Formula & Space group & Case & Theory & Remark & Result \\
\hline
Al & Fm-3m, No. 225 & random distribution of Mo on the Al sublattice, 2.9 defects per 100 lattice sites & PBEsol & - & N(E_F) 0.40 states/(eV atom) \\
TaN & P-6m2 & free-standing 3.03 nm thick (0001) film, 21 atomic layers, both faces Ta-terminated & PBEsol on rescaled r2SCAN geometries & functionals differ widely on its moments & N(E_F) 0.158 states/(eV atom) \\
Ni2Al3 & P-3m1, No. 164 & freestanding 1.06-nm-diameter nanowire oriented along the [0001] direction, 32 atoms per unit cell, composition Al19Ni13 & PBEsol on rescaled r2SCAN geometries & - & N(E_F) 0.641 states/(eV atom) \\
AuAl2 & Fm-3m, No. 225 & freestanding 1.16-nm-diameter nanowire oriented along the [110] direction, 25 atoms per unit cell, composition Al16Au9 & r2SCAN & - & N(E_F) 0.480 states/(eV atom) \\
Cu & Fm-3m, No. 225 & random distribution of Ti on the Cu sublattice, 12.0 defects per 100 lattice sites & PBEsol & - & N(E_F) 0.52 states/(eV atom) \\
CaSi2 & R-3m, No. 166 & anti-site disordering, long-range atomic order 0.75, ordered limit 1, random limit 0 & r2SCAN on PBEsol geometries & the lattice partly rebuilt itself on relaxing & N(E_F) 0.22 states/(eV atom); ΔE per atom with respect to the ideal crystal 0.197 eV/atom \\
Ti & P63/mmc, No. 194 & freestanding 0.7 nm (0001) film, 3-layer slab & RPBE on rescaled r2SCAN geometries & functionals differ widely on its moments & N(E_F) 1.63 states/(eV atom) \\
HfN & Fm-3m, No. 225 & freestanding 0.61-nm-diameter nanowire oriented along the [111] direction, 20 atoms per unit cell, composition Hf10N10 & PBEsol on rescaled r2SCAN geometries & partly reconstructed from the ideal cut; another spin state competes & broadened density of states at the Fermi level (E_F in the band gap) 0.0244 states/(eV atom) \\
NbAs & I41md & free-standing 1.13 nm thick (112) film, 10 atomic layers, unlike faces with the top one Nb-terminated, with 3.2 F atoms/nm² adsorbed in an ordered layer on the top face & r2SCAN & magnetic here, unlike the bulk, perhaps spuriously; functionals differ widely on its moments & DOS(E_F) normalised by the number of atoms in the conductor 0.158 states/(eV atom) \\
Ir & Fm-3m, No. 225 & random distribution of Nb on the Ir sublattice, 12.0 defects per 100 lattice sites & PBEsol & - & N(E_F) 0.82 states/(eV atom) \\
NiSi & Pnma, No. 62 & random distribution of Cu on the Ni sublattice, concentration 12% on the nickel sublattice, 6.2 per 100 sites overall & r2SCAN on PBEsol geometries & - & N(E_F) 0.28 states/(eV atom) \\
Al3Sc & Pm-3m, No. 221 & random distribution of Pd on the Al sublattice, concentration 16% on the aluminum sublattice, 12.0 per 100 sites overall & LDA on PBEsol geometries & - & N(E_F) 0.44 states/(eV atom) \\
Ni & Fm-3m & free-standing 0.69 nm thick (100) film, 4 atomic layers & PBEsol & - & N(E_F) 1.79 states/(eV atom) \\
TaC & Fm-3m & free-standing 1.01 nm diameter [100] nanowire, 32 atoms per repeat, as Ta16C16 & RPBE on rescaled r2SCAN geometries & - & N(E_F) 0.358 states/(eV atom) \\
RuAl & Pm-3m & randomly placed Mg atoms on Ru sites, 2.8 per 100 lattice sites, or 6% of the Ru sites & LDA on PBEsol geometries & - & N(E_F) 0.73 states/(eV atom) \\
Ru & P63/mmc, No. 194 & random distribution of Ir on the Ru sublattice, 25.0 defects per 100 lattice sites & LDA on PBEsol geometries & - & N(E_F) 0.70 states/(eV atom) \\
MoP & P-6m2, No. 187 & freestanding 1.12 nm (10-10) film, 8 atomic layers thick, inequivalent surfaces, P-terminated top covered by an ordered oxygen overlayer at 9.7 atoms nm⁻² & PBEsol on rescaled r2SCAN geometries & - & DOS(E_F) normalised by the number of atoms in the conductor 0.463 states/(eV atom) \\
amorphous Ru65W35 & - & melt-quenched & PBEsol & a learned potential made the glass & DOS at the Fermi level 0.86 states/(eV atom) \\
amorphous W36Si54C10 & - & melt-quenched & PBEsol & a learned potential made the glass & DOS at the Fermi level 0.39 states/(eV atom) \\
TiAl & P4/mmm, No. 123 & freestanding 1.27-nm-diameter nanowire oriented along the [001] direction, indices of the four-atom cell, 32 atoms per repeat, Al16Ti16 & PBEsol on rescaled r2SCAN geometries & - & N(E_F) 1.08 states/(eV atom) \\
Ru2Al3 & I4/mmm, No. 139 & anti-site disordering, Bragg–Williams order parameter 0.50, with 1 for perfect order and 0 for complete disorder, initialized ferromagnetically & r2SCAN on PBEsol geometries & a cell changed shape, which a film might not allow; this functional tends to overestimate metals' moments; relaxed without spin & N(E_F) 0.45 states/(eV atom); ΔE per atom with respect to the ideal crystal 0.296 eV/atom \\
PdSi & Pnma, No. 62 & freestanding 0.69 nm (010) film, 4-layer slab & PBEsol + non-self-consistent spin-orbit coupling on rescaled r2SCAN geometries & - & N(E_F) 0.298 states/(eV atom) \\
NbP & I41md, No. 109 & freestanding 0.67 nm (100) film, thickness: 4 atomic layers, adsorbate: H (ordered, top side only), coverage: 2.6 atoms/nm² & r2SCAN & - & DOS(E_F) normalised by the number of atoms in the conductor 0.529 states/(eV atom) \\
Co & Fm-3m, No. 225 & freestanding 0.87-nm-diameter nanowire oriented along the [110] direction, 14 atoms per unit cell & r2SCAN on rescaled PBEsol geometries & a lower magnetic state may have been missed & N(E_F) 0.755 states/(eV atom) \\
Cu3Al & Pmmn & free-standing 1.34 nm thick (001) film, with the a axis shorter than b, 12 atomic layers, both faces Al/Cu-terminated and cut 0.77 Å above the next Cu layer & PBEsol on rescaled r2SCAN geometries & - & N(E_F) 0.277 states/(eV atom) \\
Pd2Al3 & P-3m1, No. 164 & freestanding 0.49-nm-diameter nanowire oriented along the [2-1-10] direction, 5 atoms per unit cell, composition Al3Pd2 & RPBE on rescaled r2SCAN geometries & partly reconstructed from the ideal cut & N(E_F) 0.374 states/(eV atom) \\
Au & Fm-3m, No. 225 & freestanding 1.19 nm (111) film, thickness: 5 atomic layers, adsorbate: O (ordered, top side only), coverage: 6.8 atoms/nm² & r2SCAN & partly reconstructed from the ideal cut; the adsorbed layer is unstable against desorbing as molecules & DOS(E_F) normalised by the number of atoms in the conductor 0.321 states/(eV atom) \\
Ag & Fm-3m, No. 225 & freestanding 1.19 nm (111) film, thickness: 5 atomic layers, adsorbate: O (ordered, top side only), coverage: 6.9 atoms/nm² & RPBE on rescaled r2SCAN geometries & - & DOS(E_F) normalised by the number of atoms in the conductor 0.339 states/(eV atom) \\
OsSi & Pm-3m, No. 221 & freestanding 0.47-nm-diameter nanowire oriented along the [100] direction, 4 atoms per unit cell, composition Os2Si2 & RPBE on rescaled r2SCAN geometries & run without spin, though it may be magnetic & N(E_F) 0.894 states/(eV atom) \\
TiSi2 & Cmcm, No. 63 & freestanding 4.96 nm (010) film, 36 atomic layers thick, Si surface and Ti subsurface layers on each side, 1.99 Å apart before relaxation & PBEsol on rescaled r2SCAN geometries & - & N(E_F) 0.324 states/(eV atom) \\
NiSi2 & Fm-3m & randomly placed Cu atoms on Si sites, 2.9 per 100 lattice sites, or 4% of the Si sites & PBEsol & - & N(E_F) 0.28 states/(eV atom) \\
Ta2N & P-3m1, No. 164 & freestanding 0.47-nm-diameter nanowire oriented along the [2-1-10] direction, 4 atoms per unit cell, composition Ta2N2 & RPBE on rescaled r2SCAN geometries & - & broadened density of states at the Fermi level (E_F in the band gap) 0.510 states/(eV atom) \\